When Cr diffusion along the Σ7(321)[1̄11] STGB in fcc Au is calculated with RPBE (remark: the same calculation in r2SCAN missed its lab check), the substitutional chromium energy relative to the most stable chromium state there is 0.00 eV, the relative stability of the Cr_Au–V_Au pair (energy above the most stable Cr state there) is 0.24 eV and the E(Cr interstitial or interstitialcy) − E(most stable Cr state there) is 0.52 eV.